1. reaction Rh(chd)* + O* → Rh* + cyclo[CH(O)CHCH2CH2CHCH]* on Rh(211), chd: 1,3-cyclohexadiene: r2SCAN+rVV10//rev-vdW-DF2 (remark: the same calculation in rev-vdW-DF2 missed its lab check; the barrier may be too low, as DFT didn't follow the whole path; the slab's lower magnetic state isn't used) reaction barrier referenced to the separately adsorbed reactants 2.74 eV
2. Langmuir–Hinshelwood step MoCl₄* + Si* → MoCl₃* + SiCl* on the (110) surface of Mo precovered with 10.7 Si per nm², simulation cell of 1.12 nm² in the surface plane: r2SCAN+rVV10//rev-vdW-DF2 (remark: the same calculation in rev-vdW-DF2 missed its lab check on clean surfaces' barriers; an adsorbed state may be short-lived; the saddle has no imaginary mode on a rigid slab; the surface itself rearranges; a lower minimum lies just before the saddle) reaction barrier referenced to the separately adsorbed reactants 0.23 eV
3. reaction Ru(PhEt)(chd)* + O* → Ru(cyclo[C(CHCH3)CHCHCHCHCH])(chd)* + OH* on Ru(0001) precovered with 7.5 O per nm², 1.59 nm² cell, PhEt: ethylbenzene, chd: 1,3-cyclohexadiene: optB88-vdW//rev-vdW-DF2 (remark: the same calculation in rev-vdW-DF2 missed its lab check on clean surfaces' barriers) reaction barrier referenced to the separately adsorbed reactants 1.29 eV
4. H transfer from H₂O* to iPr-amd* to form HiPr-amd* and OH* on Cu(111), HiPr-amd: N,N'-diisopropylacetamidine, iPr-amd: N,N'-diisopropylacetamidinate: optB88-vdW//rev-vdW-DF2 (remark: the same calculation in rev-vdW-DF2 missed its lab check) reaction barrier referenced to the separately adsorbed reactants 0.15 eV
5. reaction Ir(EtCp)(cod)* + O* → Ir(cyclo[C(CHCH3)CHCHCHCH])(cod)* + OH* on Ir(111), cod: 1,5-cyclooctadiene: RPBE//rev-vdW-DF2 reaction barrier referenced to the separately adsorbed reactants 1.35 eV
6. reaction Al(C₂H₅)₃Cl* + TaCl₄* → Al(C₂H₅)₂Cl* + Ta(C₂H₅)Cl₄* on the Al-terminated Al₃Ta(110) surface: r2SCAN+rVV10//rev-vdW-DF2 (remark: the same calculation in rev-vdW-DF2 missed its lab check; the program warned about an electronic state; the surface itself rearranges) reaction barrier referenced to the separately adsorbed reactants 1.76 eV
7. surface step N₂H₄* + Br* → NH₂NH* + HBr* on the (110) face of tungsten: rev-vdW-DF2 (remark: this method missed its lab check; a lower path, on which other bonds change too, may exist) reaction barrier referenced to the separately adsorbed reactants 2.25 eV
8. the reaction Me-amd* + CH3CH2OH* → HMe-amd* + CH3CH2O* on Ni(111), HMe-amd: N,N'-dimethylacetamidine, Me-amd: N,N'-dimethylacetamidinate: optB88-vdW//rev-vdW-DF2 (remark: the same calculation in rev-vdW-DF2 missed its lab check) reaction barrier referenced to the separately adsorbed reactants 0.20 eV